Simulation summary

When a N substitutional on O (site 6 of 12) in gamma-CuMoO4 (substituted fraction x = 1/24) is calculated with PBEsol, the net spin magnetic moment per cell is 3 Bohr magnetons and the largest single-site spin moment (m_max) is 0.556 Bohr magnetons.
We ran r2SCAN+rVV10 on Ti2ZrMoSe7Te [Pm] and found that its formation enthalpy is -1.1 eV atom⁻¹.